aqueous cleavage of the Si-O bond of Si(OH)2-O in the ring Si(OH)2O(Si(OH)2O)3 (a cluster model of SiO2) by HF, 1 M etchant, 3 more waters treated explicitly, associative channel / ωB97M-V/C-PCM//B3LYP-D4 (remark: this method missed its lab check; in ωB97M-V/SMD it lies below a neighboring minimum, so is no barrier from that side) / Gibbs energy ΔG of transition state 2 (transfer of hydrogen) relative to the infinitely separated reactants at 25 °C: 32.9 kJ/mol / Gibbs energy ΔG of transition state 3 (hydrogen transfer step) with respect to infinitely separated reactants at 25 °C: 36.2 kJ/mol
the aqueous oxidation of the Ga-As bond of Ga(OH)2(H2O)-AsH2 (a cluster model of GaAs) by H2O2, 1 further explicit water, etchant at 1 mol/L, multistep oxidation / ωB97M-V/SMD//B3LYP-D4 (remark: this method missed its lab check; no saddle was found, so a constrained structure stands in for it; includes the metal's uptake of water; the metal may hold too few waters) / Gibbs energy at 25 °C of the second transition state, where the gallium–arsenic bond breaks, referenced to infinitely separated reactants: -219.1 kJ/mol
aqueous-phase hydrolysis of the Ge-Si linkage by water in the GeH(GeH<sub>3</sub>)<sub>2</sub>-SiH<sub>3</sub> cluster representing SiGe, 3 additional explicit water molecules, pure water, direct pathway without an adduct / ωB97M-V/C-PCM//B3LYP-D4 (remark: this method missed its lab check; in ωB97M-V/SMD it lies below a neighboring minimum, so is no barrier from that side) / relative Gibbs energy of TS2 (2 H transfers, 25 °C, separated reactants = 0): 203.7 kJ/mol
aqueous-phase hydrolysis of the Ga-As linkage by water in the Ga(OH)<sub>2</sub>(H<sub>2</sub>O)-AsH<sub>2</sub> cluster representing GaAs, pure-water hydrolysis, 6 explicit water molecules added / ωB97M-V/C-PCM//B3LYP-D4 (remark: this method missed its lab check; in ωB97M-V/SMD it lies below a neighboring minimum, so is no barrier from that side; includes the metal's uptake of water; the metal may hold too few waters) / Gibbs energy at 25 °C of the second transition state, where the gallium–arsenic bond breaks, referenced to infinitely separated reactants: 6.7 kJ/mol
the aqueous cleavage of the Si-N bond of Si(NH2)3-NHSiF3 (a cluster model of silicon nitride) by water, 3 further explicit waters, in pure water, associative path / PBE0-D3(BJ)/SMD//B3LYP-D4 (remark: this method missed its lab check; in ωB97M-V/SMD it lies below a neighboring minimum, so is no barrier from that side) / relative Gibbs energy of TS2 (2 H transfers, 25 °C, separated reactants = 0): 60.9 kJ/mol
aqueous cleavage of the Si-N bond of Si(OSi(OH)3)(OH)2-NHSiH3 (a cluster model of nitride with silica on it) by acid hydrolysis with H3O⁺, 1 M etchant, 3 more waters treated explicitly, associative channel / r²SCAN-D4/SMD//B3LYP-D4 (remark: this method missed its lab check; in ωB97M-V/SMD it lies below a neighboring minimum, so is no barrier from that side) / Gibbs energy ΔG of transition state 2 (transfer of hydrogen) relative to the infinitely separated reactants at 25 °C: 17.7 kJ/mol
silicon–oxygen bond rupture by the combined action of HF and H<sub>3</sub>PO<sub>4</sub> in water for the Si(CH<sub>3</sub>)(OH)<sub>2</sub>–OSiH<sub>3</sub> cluster representing a low-k organosilicate, explicit solvation by 3 extra waters, 1 molar etchant in preassociated form, associative channel / ωB97M-V/SMD//B3LYP-D4 (remark: this method missed its lab check; in ωB97M-V/SMD it lies below a neighboring minimum, so is no barrier from that side) / Gibbs energy ΔG of transition state 2 (transfer of hydrogen) relative to the infinitely separated reactants at 25 °C: 55.6 kJ/mol / ΔG‡ for Si-O bond cleavage via TS3 measured from the separated reactants at 25 °C: 54.0 kJ/mol
aqueous cleavage of the Si-O bond of SiH-O at a corner of the cage Si4O6, whose other corners bear H (a cluster model of hydrogen silsesquioxane) by HF, 1 M etchant, 3 more waters treated explicitly, associative channel / ωB97M-V/SMD//B3LYP-D4 (remark: this method missed its lab check; in ωB97M-V/SMD it lies below a neighboring minimum, so is no barrier from that side) / ΔG‡ of TS2 (Si–O scission with 2 H transfers, 25 °C) measured from the separated reactants: 18.6 kJ/mol
attack of HF<sub>2</sub>⁻, accompanied by NH<sub>4</sub>⁺, that cleaves the Si–O bond of Si(OH)<sub>3</sub>-OSi(OH)<sub>3</sub> (a molecular model of SiO<sub>2</sub>) in water, explicit solvation by 3 extra waters, 1 molar etchant in preassociated form, associative channel / r²SCAN-D4/SMD//B3LYP-D4 (remark: this method missed its lab check; in ωB97M-V/SMD it lies below a neighboring minimum, so is no barrier from that side) / relative Gibbs energy of TS2 (2 H transfers, 25 °C, separated reactants = 0): 17.9 kJ/mol
aqueous cleavage of the Si-N bond of Si(NHSiH3)2(OH)-NHSiH3 (a cluster model of silicon nitride) by water (helped by NH4⁺), 1 M etchant, 3 more waters treated explicitly, associative channel / PBE0-D3(BJ)/SMD//B3LYP-D4 (remark: this method missed its lab check; in ωB97M-V/SMD it lies below a neighboring minimum, so is no barrier from that side) / Gibbs energy at 25 °C of the second transition state, where the silicon–nitrogen bond breaks, referenced to infinitely separated reactants: 39.1 kJ/mol
the aqueous cleavage of the Si-O bond of SiH(SiH3)2-OH (a cluster model of silicon) by HF with H3O⁺, 3 further explicit waters, etchant at 1 mol/L, its parts already together, associative path / r²SCAN-D4/SMD//B3LYP-D4 (remark: this method missed its lab check; no saddle was found, so a constrained structure stands in for it) / Gibbs energy at 25 °C of the second transition state, where the silicon–oxygen bond breaks, referenced to infinitely separated reactants: 38.4 kJ/mol
the aqueous cleavage of the Si-O bond of Si(OH)3-OB(OH)2 (a cluster model of borosilicate glass) by HF, 3 further explicit waters, etchant at 1 mol/L, associative path / ωB97M-V/SMD//B3LYP-D4 (remark: this method missed its lab check; in ωB97M-V/SMD it lies below a neighboring minimum, so is no barrier from that side) / Gibbs energy ΔG of transition state 2 (transfer of hydrogen) relative to the infinitely separated reactants at 25 °C: 29.3 kJ/mol / ΔG‡ for Si-O bond cleavage via TS3 measured from the separated reactants at 25 °C: 29.2 kJ/mol
the aqueous cleavage of the Si-As bond of Si(OH)3-AsH2 (a cluster model of arsenic-doped silicon) by F⁻, 3 further explicit waters, etchant at 1 mol/L, associative path / LC-ωPBE-D3(BJ)/SMD//B3LYP-D4 (remark: this method missed its lab check; in ωB97M-V/SMD it lies below a neighboring minimum, so is no barrier from that side) / Gibbs energy at 25 °C of the second transition state, where the silicon–arsenic bond breaks, referenced to infinitely separated reactants: 40.5 kJ/mol
F⁻ attack on SiH<sub>3</sub>-Cl in water with cleavage of the Si–Cl bond, 1 M etchant, 3 more waters treated explicitly, associative channel / ωB97M-V/SMD//B3LYP-D4 (remark: this method missed its lab check; no saddle was found, so a constrained structure stands in for it) / Gibbs energy at 25 °C of the second transition state, where the silicon–chlorine bond breaks, referenced to infinitely separated reactants: -14.3 kJ/mol
aqueous cleavage of the Si-O bond of SiF2-O in the ring SiF2O(SiH2O)4 (a cluster model of SiO2) by H3PO4, 1 M etchant, 3 more waters treated explicitly, associative channel / ωB97M-V/SMD//B3LYP-D4 (remark: this method missed its lab check; in ωB97M-V/SMD it lies below a neighboring minimum, so is no barrier from that side) / Gibbs energy ΔG of transition state 2 (transfer of hydrogen) relative to the infinitely separated reactants at 25 °C: 42.2 kJ/mol
aqueous cleavage of the Si-Si bond of SiH2(OH)-SiH2PH2 (a cluster model of phosphorus-doped silicon) by OH⁻, 1 M etchant, 3 more waters treated explicitly, associative channel / ωB97M-V/SMD//B3LYP-D4 (remark: this method missed its lab check; in ωB97M-V/SMD it lies below a neighboring minimum, so is no barrier from that side) / Gibbs energy change from the separated reactants to transition state 2 (Si–Si bond scission) at 25 °C: 11.1 kJ/mol